Simulation summary

[PET-MAD-S 1.6 (machine-learned potential)] SrMg2PtGe in I4mm: compression modulus = 60 GPa
[rVV10] W2S3Te in P2/m, #10: compression modulus = 53 GPa
[PET-OMat-S (machine-learned potential)] Zn3Zr2 in Fdd2, #43: compression modulus = 102 GPa
[PBEsol] TiCoScSi2 in C2/m, #12: compression modulus = 150 GPa
[PBEsol] ZrV3Mo2N6 in P3m1: compression modulus = 333 GPa
[r2SCAN] V8N in P42/mnm: compression modulus = 215 GPa
[PBEsol] HgCd4S4Se in Imm2, #44: compression modulus = 59 GPa
[PET-OMat-S (machine-learned potential)] BiHgAs in P3m1, #156 (remark: doubtful: it relaxed to a cell whose proportions differ from the given one's by over 8%): compression modulus = 27 GPa
[PBEsol] Ag2Y2S2TeSe in P1, #1: compression modulus = 62 GPa
[PET-MAD-S 1.6 (machine-learned potential)] W2ZrHfC4 in C2/m, #12: compression modulus = 273 GPa
[PBEsol] AlAg2Mn2S6 in C2/m, #12: compression modulus = 62 GPa
[SevenNet-0 (machine-learned potential)] CuLaO3 in P21/c, #14: compression modulus = 43 GPa
[MACE-MPA-0+D3(BJ) (machine-learned potential)] Al2Ga3AsP3Sb in C2, #5: compression modulus = 82 GPa
[MACE-MPA-0 (machine-learned potential)] PtSnO4 in Cmmm, #65: compression modulus = 174 GPa
[PBEsol] AlCu5Ni6 in Immm, #71: compression modulus = 196 GPa
[HSE06] PtTaGe in P21/m, #11: compression modulus = 202 GPa
[r2SCAN] CoSc2P in Amm2, #38: compression modulus = 116 GPa
[r2SCAN] YGe2TaO8 in I-4m2: compression modulus = 206 GPa
[MACE-MPA-0 (machine-learned potential)] AlCuAuMn in F-43m, #216: compression modulus = 125 GPa
[PBEsol] Y2C3N6 in C2/m, #12: compression modulus = 109 GPa
[SevenNet-l3i5 (machine-learned potential)] CsCl-type InPd: compression modulus = 115 GPa
[r2SCAN] NbPtGe in Pnma: compression modulus = 204 GPa
[r2SCAN] WCrTa2N2 in P4mm, #99: compression modulus = 331 GPa
[PBEsol] Ba3Sr3Ca in P63/m: compression modulus = 11 GPa